DFT results

Task: estimate the RPBE result for Ge migration in bulk fcc Au (remark: the same calculation in r2SCAN missed its lab check).
Answer: migration energy of the substitutional germanium–gold vacancy complex 0.35 eV